DFT results

| Formula | Case | Functional | Remark | Fermi energy above the conduction band edge for jellium doping of the pure host to the same electron density [eV] |
|---|---|---|---|---|
| oxygen-doped P6₃mc AlN with 1.39% substitution on the nitrogen sublattice (6.7×10²⁰ dopant atoms/cm³) | neutral dopants arranged periodically, fixed undoped r2SCAN cell, without spin-orbit interaction | r2SCAN meta-GGA | not checked against measurements; the sampled k-points may miss some valleys | 0.736 |